Simulation summary

Task: estimate the r2SCAN+rVV10 result for P6/mmm MgB2(0001) on P63/mmc Ti2AlC(0001).
Answer: separation work 8.51 J/m², minimum atom–atom distance between film and substrate 2.39 angstrom and ΔΦ (film relative to the substrate) 1.21 eV

Task: estimate the r2SCAN+rVV10 result for the trigonal Ag2F(10-10)/rhombohedral Al2O3(11-23) interface (remark: this method failed a lab check: work of separation).
Answer: separation work 1.69 J/m²

Q: What does r2SCAN+rVV10 give for the rhombohedral GaGeTe(0001)/rhombohedral ScCl3(0001) interface?
A: The separation work is 0.167 J/m², the minimum atom–atom distance between film and substrate is 3.72 angstrom and the interface dipole potential step ΔV is 0.0256 eV.

Task: estimate the r2SCAN+rVV10 result for Fm-3m BaSe(100) on I-43d Bi4Ge3O12(100).
Answer: separation work 0.942 J/m², minimum atom–atom distance between film and substrate 2.33 angstrom and interface dipole potential step ΔV -1.16 eV

Task: estimate the r2SCAN+rVV10 result for the cubic YN(100)/cubic Lu2O3(100) interface.
Answer: separation work 1.35 J/m², minimum atom–atom distance between film and substrate 2.19 angstrom and interface dipole potential step ΔV 0.293 eV

Task: estimate the r2SCAN+rVV10 result for Fm-3m Na2Te(111) on P-3m1 Ba5Ta4O15(0001).
Answer: separation work 0.712 J/m², minimum atom–atom distance between film and substrate 2.22 angstrom and interface dipole potential step ΔV 1.42 eV

Q: What does r2SCAN+rVV10 give for the hexagonal Co(0001)/hexagonal WC(11-20) interface?
A: The separation work is 4.51 J/m², the minimum atom–atom distance between film and substrate is 1.90 angstrom and the ΔΦ (film relative to the substrate) is 0.242 eV.

Task: estimate the r2SCAN+rVV10 result for the cubic Na2Se(111)/tetragonal AuBr(001) interface.
Answer: separation work 0.250 J/m², minimum atom–atom distance between film and substrate 3.07 angstrom and interface dipole potential step ΔV -0.506 eV